Simulation summary

ZrO2 (space group Pca21), K on Zr's site
functional: r2SCAN with HSE06 band edges
remark: the host's gap may be too narrow; the carriers probably lie mostly on the host's atoms
(+3/+1) transition level above the valence band: 0.74 eV
(+3/+1) transition level below the conduction band: 4.75 eV
(+1/0) donor level above the valence band: 0.87 eV
(+1/0) donor level below the conduction band: 4.63 eV

monoclinic HfO2 (space group P21/c), C on O's site next to Si on Hf's site, on the O site with 4 Hf neighbours at a mean 2.20 Å, net spin 1 μB at charge +1 and 0 μB at charge 0
functional: DD-r2SCAN
remark: it has rearranged away from the named sites; one charge is never the lowest (negative U)
(+1/0) donor level above the valence band: 4.13 eV
(+1/0) donor level below the conduction band: 2.45 eV

4H-carborundum (space group #186), (P_Si + Ti_Si) complex, in its lowest form at each charge
functional: hybrid DFT (HSE06)
remark: not checked against measurements
(+1/0) donor level above the valence band: 2.44 eV
∂(ε(+1/0) − E_VBM)/∂P: 13 meV/GPa
pressure dependence of the (+1/0) level depth below E_C, d(E_C − E_T)/dP: -10 meV/GPa

GeAsSe (space group Pnna), interstitial P
functional: hybrid DFT (HSE06)
remark: a lower state may be missing; the guest may have taken a host atom's site; this method missed its lab check
(+2/+1) double donor level above the valence band: 0.47 eV